bare w-ZnO(101̄0), surface Zn atom (bonded to 3 O, and to Br of the adsorbate; level with the adsorbate-free surface's top heavy atom; Zn-O 1.89 to 1.99 Å, Zn-adsorbate Br 2.59 Å) beside reacted HBr (split into Br (on Zn) and H (on O)), surface coverage 0.75 nm⁻²
functional: r²SCAN ΔSCF on r²SCAN+rVV10 geometries
remark: its lab check passed, but had no case like this; other products may be lower
zinc 2p3/2 core-electron binding energy shift (ΔCEBE) from the same level in the substrate: 0.33 eV
Zn 2p3/2 initial-state shift vs. the substrate line: 0.24 eV
final-state (screening) contribution to the Zn 2p3/2 binding energy shift from the substrate line: 0.09 eV